{"compound": "diamond cubic Si", "space_group": "Fd-3m", "system": "Ag on Si's site next to interstitial H, in its lowest form at each charge", "method": "HSE06", "remark": "the spin is unsure; it may have changed its form", "thermodynamic transition level +1/0 above the valence band edge for -2% biaxial strain on (001), in the most stable defect orientation [eV]": 0.254, "thermodynamic transition level +1/0 above the valence band edge for +2% biaxial strain on (001), in the most stable defect orientation [eV]": 0.173}